Computed values

With DFT (LDA), we obtain for SnZr3 [P6_3/mmc, No. 194] a density of states within about 0.4 eV of the Fermi level of 1.006 states/eV per atom.
Calculations on CsCl-type CdNd with r2SCAN+SOC (remark: doubtful: differences from other cells or methods may come from unequal k-meshes, smearings or other settings) yield a density of states within about 0.4 eV of the Fermi level of 1.969 states/eV per atom, a largest spin moment on one atom of 3.115 μB and a largest orbital moment on one atom, in size of 1.215 μB.
Calculations on PdCo4 [Immm, No. 71] with DFT (r2SCAN) yield a density of states within about 0.4 eV of the Fermi level of 0.814 states/eV per atom, a spin polarisation near the Fermi level of -68.70 % and a largest spin moment on one atom of 1.962 μB.
Calculations on B2 rhodium aluminide with M11-L yield a density of states within about 0.4 eV of the Fermi level of 0.434 states/eV per atom.
With DFT (r2SCAN), we obtain for PtNiCo4 [Pmn2_1, No. 31] ((2+2) SL) a density of states within about 0.4 eV of the Fermi level of 0.852 states/eV per atom, a spin polarisation near the Fermi level of -72.57 % and a largest spin moment on one atom of 1.980 μB.
Calculations on RhTi2 [C2/m, No. 12] with TM yield a density of states within about 0.4 eV of the Fermi level of 0.997 states/eV per atom.
Calculations on C15 TiCo2 [Fd-3m] with PBEsol+SOC yield a density of states within about 0.4 eV of the Fermi level of 1.422 states/eV per atom.
With hybrid DFT (HSE06), we obtain for MoCrMg2N4 [P-6m2, No. 187] ((1+1) SL) a density of states within about 0.4 eV of the Fermi level of 0.036 states/eV per atom.
With v2-sregTM, we obtain for Al5Ru6Ge [Cmmm, No. 65] a density of states within about 0.4 eV of the Fermi level of 0.677 states/eV per atom.
Calculations on Cu3Au-type Ir3V with DFT (LDA) yield a density of states within about 0.4 eV of the Fermi level of 0.690 states/eV per atom.
With AM05, we obtain for rock-salt zirconium carbide a density of states within about 0.4 eV of the Fermi level of 0.168 states/eV per atom.
Calculations on Cu3YAsP [P3m1, No. 156] ((1+1) SL) with DFT-PBEsol yield a density of states within about 0.4 eV of the Fermi level of 0.122 states/eV per atom.
Calculations on BaSrAu2Si2 [P-6m2] (2 + 2 superlattice) with DFT-PBEsol yield a density of states within about 0.4 eV of the Fermi level of 0.598 states/eV per atom.
Calculations on RuFe2Cr [I-4m2, No. 119] with OFR2 (remark: doubtful) yield a density of states within about 0.4 eV of the Fermi level of 1.182 states/eV per atom, a spin polarisation near the Fermi level of -3.18 % and a largest spin moment on one atom of 1.771 μB.
Calculations on WVB4 [Pmmm, No. 47] ((1+1) SL) with DFT (r2SCAN) yield a density of states within about 0.4 eV of the Fermi level of 0.439 states/eV per atom.
With DFT (r2SCAN), we obtain for Nb2SiC [P6_3/mmc, No. 194] a density of states within about 0.4 eV of the Fermi level of 0.351 states/eV per atom.
With DFT (r2SCAN), we obtain for hexagonal close-packed tantalum a density of states within about 0.4 eV of the Fermi level of 1.266 states/eV per atom.
Calculations on Nb2SeS [Pmm2, No. 25] ((4+4) SL) with DFT-PBEsol yield a density of states within about 0.4 eV of the Fermi level of 0.647 states/eV per atom.
Calculations on AgCu2I2Br2 [Cmm2] (1 + 1 superlattice) with GFN1-xTB (tight binding) (remark: doubtful: the average over energy may be far from the value at the Fermi level itself, and can even change the other way) yield a density of states within about 0.4 eV of the Fermi level of 1.919 states/eV per atom.
With r2SCAN+SOC, we obtain for Rh2Ti [C2/m, No. 12] a density of states within about 0.4 eV of the Fermi level of 0.707 states/eV per atom.
Calculations on Mg4ZnSiAl4 [Pmmm] (1 + 1 superlattice) with DFT (LDA) (remark: doubtful) yield a density of states within about 0.4 eV of the Fermi level of 0.364 states/eV per atom.
With DFT-PBEsol, we obtain for Cu3Pd2Ni2Mn [P4/mmm, No. 123] ((2+2) SL) (remark: not the ground state) a density of states within about 0.4 eV of the Fermi level of 0.940 states/eV per atom, a spin polarisation near the Fermi level of 5.02 %, a largest spin moment on one atom of 3.365 μB, a magnetocrystalline anisotropy (positive for an easy axis) of 0.012 meV/atom, a magnetocrystalline anisotropy per volume (positive for an easy axis) of 0.159 MJ/m³ and an orbital moment of the most magnetic element of 0.014 μB.
Calculations on dinickel boride (Ni2B) [I4/mcm, No. 140] with SOGGA11 yield a density of states within about 0.4 eV of the Fermi level of 0.767 states/eV per atom.
With HSEsol, we obtain for BiGaInCoLa [Pmmm, No. 47] ((1+1) SL) a density of states within about 0.4 eV of the Fermi level of 0.400 states/eV per atom, a shear modulus (Hill average) of 34.19 GPa, a Young's modulus (Hill average) of 89.48 GPa, a Poisson's ratio (Hill average) of 0.308, a longitudinal speed of sound in a polycrystal of 3.812 km/s and a transverse speed of sound in a polycrystal of 2.006 km/s.
With hybrid DFT (HSE06), we obtain for TmCd3 [Pm-3m] a density of states within about 0.4 eV of the Fermi level of 0.579 states/eV per atom, a spin polarisation near the Fermi level of -14.52 % and a largest spin moment on one atom of 1.071 μB.
With SCAN+rVV10, we obtain for Nb5Ru [C2/m] a density of states within about 0.4 eV of the Fermi level of 0.711 states/eV per atom.
With LAK, we obtain for MgPt2In [P4/mmm] a density of states within about 0.4 eV of the Fermi level of 0.271 states/eV per atom.
Calculations on PtSnZr2 [C2/m, No. 12] ((2+2) SL) with hybrid DFT (HSE06) yield a density of states within about 0.4 eV of the Fermi level of 0.520 states/eV per atom.
Calculations on Al4RhPd [P4/mmm, No. 123] ((1+1) SL) with MS2 yield a density of states within about 0.4 eV of the Fermi level of 0.444 states/eV per atom.
With WC, we obtain for BiTa2Zr4Sb [P4/mmm, No. 123] ((1+1) SL) a density of states within about 0.4 eV of the Fermi level of 0.716 states/eV per atom.
With HISS+SOC, we obtain for PdLaGe2Si [I4mm, No. 107] a density of states within about 0.4 eV of the Fermi level of 0.214 states/eV per atom.
With DFT-PBEsol, we obtain for GaAlHgNi3 [Pmmm, No. 47] ((1+1) SL) a density of states within about 0.4 eV of the Fermi level of 0.476 states/eV per atom.